Simulation summary

We ran r2SCAN on interstitially incorporated C close to where the SiO$_{2}$ film meets the 4H-SiC(11$\bar{2}$0) substrate (0.9 Å into the 4H-SiC from interface 1, bonded to 1 C + 2 Si at charge +2, bonded to 1 C + 3 Si at charge -2) (remark: one site in one model; one charge is only metastable; a lower state of another sort isn't counted; the defect moves or rebonds away from this site; not converged with the cell's size; the same calculation in HSE06 missed its lab check) and found that its (0/-2) charge transition level above the VBM of 4H-SiC is 3.04 eV.